Calculated properties

r²SCAN predicts that Ba2In3Pt4Sn [No. 115] has a computed electronic band gap Eg with SOC included of 0.00 eV.
r²SCAN predicts that Pd5Au6 [Cmmm] has a computed electronic band gap Eg with SOC included of 0.00 eV.